Within PET-OMat-S (machine-learned potential), La3FeIn (No. 99) is found to have an atomic volume of 29.9 Å³ per atom.
AgAuCuSbTe4 (No. 16) was studied in PET-MAD-S 1.6 (machine-learned potential), where its atomic volume equals 27.5 Å³ per atom.
Sn3S2Se4 (No. 156) was studied in HSE06+D3(BJ), where its effective mass of electrons equals 0.31 m_0.
ordered Ta0.5Nb0.5As0.5P0.5 (No. 7) (biaxially strained by +1.5% in the (010) plane) was studied in r²SCAN, where its calculated bandgap equals 0.00 eV.
Within MACE-MPA-0 (machine-learned potential), Zr4CuAg (No. 123) (remark: without LO-TO splitting) is found to have a highest phonon wavenumber at q = 0 (without LO–TO splitting) of 187 cm^-1.
Within AM05, ScCu4Al (No. 216) is found to have a mean density of states in a window of roughly ±0.2 eV centred on EF of 0.177 states/eV per atom.
Within HSE, ordered Ta0.5Nb0.5W (No. 225) (remark: doubtful: it includes the strain energy of another functional's geometry) is found to have an E_f of -0.07 eV atom⁻¹.
Within HSE, Hf2S (No. 194) (under uniaxial strain of +2.4% in the [11-20] direction) is found to have a min. optical phonon freq. at Γ (imag. as negative) of 80.02 cm^-1.
Within PET-OMAD-S (machine-learned potential), Ti2TaPd3Ge3 (Amm2) (remark: without LO-TO splitting) is found to have a highest phonon wavenumber at q = 0 (without LO–TO splitting) of 267 cm^-1.
Within MACE-MPA-0 (machine-learned potential), LaSiGe (No. 191) is found to have an atomic volume of 23.0 Å³ per atom.
ordered Al0.25In0.75P (No. 221) was studied in HSE, where its min. optical phonon freq. at Γ (imag. as negative) equals -62.74 cm^-1.
Within LDA, AlTe (Fm-3m) (+1.5% uniaxial strain along [001]) is found to have a mean density of states in a window of roughly ±0.2 eV centred on EF of 0.432 states/eV per atom, an average vF of 9.937 10⁵ m/s, a strain energy per atom of 1.658 meV/atom and an axial stress under uniaxial loading (tensile positive) of 1.531 GPa.
CsCu2BiCl6 (R-3) (-2% uniaxial strain along [0001]) was studied in GGA-PBEsol (remark: without LO-TO splitting), where its highest phonon wavenumber at q = 0 (without LO–TO splitting) equals 280 cm^-1.
KCoO2 (No. 129) was studied in rev-vdW-DF2+U (remark: not the ground state), where its maximum local spin moment equals 3.019 μ_B.
CaMg5P4 (No. 164) was studied in r²SCAN, where its hole conductivity effective mass (directional harmonic mean) equals 0.362 m_0.
ordered AlSb0.25As0.75 (No. 221) was studied in r²SCAN, where its atomic volume equals 19.6 Å³ per atom.
CsBaF3 (No. 161) was studied in SevenNet-0 (machine-learned potential), where its atomic volume equals 26.0 Å³ per atom.
Within SCAN, MnFe2ZnN (P4/mmm) is found to have a mean density of states in a window of roughly ±0.2 eV centred on EF of 0.456 states/eV per atom, a near-EF spin polarization of -65.50 % and a maximum local spin moment of 3.403 μ_B.
Li4AuNI2 (No. 71) was studied in HSE, where its min. optical phonon freq. at Γ (imag. as negative) equals -94.98 cm^-1.
Zr2Ir3Cd2 (No. 166) (under uniaxial strain of +2.4% in the [1-100] direction) was studied in r²SCAN+SOC, where its mean density of states in a window of roughly ±0.2 eV centred on EF equals 0.466 states/eV per atom.
Measurements on Pt2Al3 (phase not stated) find a density of 9.862 g/cm³ (phase stable below 1794 K, X-ray). Pt2Al3 (No. 166) was studied in GGA-PBEsol, where its density equals 10.40 g/cm3, its mean distance to the closest neighbouring atom equals 2.606 Å, its lattice parameter a equals 2.910 Å, its cell length c equals 30.79 Å and its mean Al-site bond distance (CN = 12) equals 2.795 Å.
Ge3As4 (Fd-3m) was studied in PET-OMat-S (machine-learned potential), where its bulk modulus B0 equals 56 GPa.
Au2ZnCl4 (I-42m) was studied in GGA-PBEsol, where its density equals 5.434 g/cm3, its mean distance to the closest neighbouring atom equals 2.344 Å, its lattice parameter a equals 6.203 Å, its cell length c equals 9.548 Å and its mean Au-site bond distance (CN = 4) equals 2.531 Å.
Within mBEEF, MoV2 (Fd-3m) is found to have a mean density of states in a window of roughly ±0.2 eV centred on EF of 0.592 states/eV per atom.
Within GGA-PBEsol, V4NbC4 (No. 87) is found to have a mean density of states in a window of roughly ±0.2 eV centred on EF of 0.693 states/eV per atom, a VRH shear modulus G of 147.9 GPa, a VRH-averaged elastic modulus E of 370.7 GPa, an elastic tensor component C11 of 446.1 GPa, an elastic tensor component C12 of 79.61 GPa and an elastic tensor component C13 of 178.2 GPa.
Within LDA, TiPtPd2 (No. 123) is found to have an atomic volume of 14.2 Å³ per atom.
NaAgN2O6 (No. 148) was studied in DD-r²SCANH, where its calculated bandgap equals 6.07 eV.
Ti5Mo3 (Pmm2) was studied in r²SCAN, where its lattice parameter a equals 3.176 Å, its b-axis lattice constant equals 6.354 Å, its cell length c equals 6.480 Å, its density equals 6.694 g/cm3 and its mean distance to the closest neighbouring atom equals 2.696 Å.
CdAlInGeSbAs3 (No. 1) was studied in r²SCAN+D3(BJ) (remark: doubtful: it includes the strain energy of another functional's geometry), where its formation energy referenced to the Cm phases of CdIn2GeSbAs3 and CdAl2GeSbAs3 equals -2.081 meV/atom.
MnP-type NiSi (No. 62) (under uniaxial strain of -2% in the [100] direction) was studied in r²SCAN, where its min. optical phonon freq. at Γ (imag. as negative) equals 156.2 cm^-1.
Within DD-RSH-CAM, Na2HgSe2 (No. 139) is found to have a calculated direct gap Eg,dir of 3.214 eV.
Within HSE, Ta2Si (I4/mcm) (-1.5% biaxial strain in the (001) plane) is found to have an atomic volume of 15.8 Å³ per atom.